First-principles data

DFT-r2SCAN gives TiAuIn (No. 216) an incompressibility of 118 GPa.